C54 TiGe₂ (010), d_slab = 10.7 Å; GGA-PBEsol; surface energy: 1.57 J/m2
SnIn₄Ag₁₅ in P4/mmm, neutral In monovacancy (site 1 of 2), supercell size: 40 atoms; r2SCAN+rVV10; density of states within about 0.4 eV of the Fermi level: 0.287 states/eV per atom
La2AuZnSi2 in P-6m2; r2SCAN+SOC; density of states within about 0.4 eV of the Fermi level: 0.610 states/eV per atom
Zn₂CdMgO₄ in I4̄, Ge replacing Cd, on 1 of 5 sublattice sites; r²SCAN; lattice constant a: 4.670 Å; lattice constant c: 9.370 Å; mean distance from the doped site to its 4 nearest neighbours: 1.819 Å; change in volume per atom: -0.145 %
GaCuZr₄ (101) in P4/mcc, d_slab = 8.1 Å; optB88-vdW (remark: doubtful: it includes the strain energy of another functional's geometry); surface energy: 1.80 J/m2
CrNbP (101̄0) in P6̄2m, d_slab = 11.0 Å; MACE-MPA-0 (machine-learned potential); surface energy: 2.11 J/m2
C14 Mn₂Nb, neutral Nb monovacancy, 36-atom supercell, Nb-rich conditions; HSE (remark: doubtful: it includes the strain energy of another functional's geometry); defect formation energy: 2.30 eV
Sn₂Ge₃Se₄Te (010) in Cm, d_slab = 8.2 Å; HSE; ionization energy: 4.92 eV